DFT results

triclinic Co$_{2}$Ni$_{3}$Pt$_{5}$Cu$_{6}$ [P1], P1 order with 41% unlike pairs / DFT-HSE06 (remark: doubtful: it includes the strain energy of another functional's geometry) / energy difference ΔE with respect to the P1 arrangement having 59% dissimilar-atom pairs 43.60 meV atom⁻¹